Simulation summary

With non-spin-polarized r2SCAN+rVV10//rev-vdW-DF2, we obtain for the reaction C2* → 2 C* on η2-CuAl(001) (remark: the same calculation in rev-vdW-DF2 missed its lab check; these minima needn't be the lowest) a forward reaction barrier relative to the local minimum directly before the TS of 2.741 eV and a transition-state energy relative to the local minimum just after it on the reaction path of 1.977 eV.
With non-spin-polarized r2SCAN+rVV10//rev-vdW-DF2, we obtain for the CH2NH2* → CH2NH* + H* step on a Ni2Al3(10-11) slab (remark: the same calculation in rev-vdW-DF2 missed its lab check; these minima needn't be the lowest) a forward reaction barrier relative to the local minimum directly before the TS of 1.204 eV and a transition-state energy relative to the local minimum just after it on the reaction path of 0.825 eV.